DFT results

Formula  System  Method  Remark  Solute-to-nearest-Mo distance for the Cr solute [Å]  Solute-to-nearest-C distance for the Cr solute [Å]  Solute-to-nearest-Si distance for the Cr solute [Å]  Cr solute charge from Bader analysis [e]  Magnetic moment of the Cr solute (Hirshfeld) [μ_B]  Volume of the Voronoi polyhedron around the Cr solute [Å^3]
Cr-segregated Mo(110)/3C-SiC(111) coincidence interface, Si-terminated  most stable site, one solute atom per 0.84 nm², matched at 6:5 surface cells, rotated by 19.5°, SiC strained by 2.3% and 0.2%  r2SCAN meta-GGA  an idealized interface, with no sites tried inside the SiC  2.46  2.46  2.54  0.57  2.93  16.8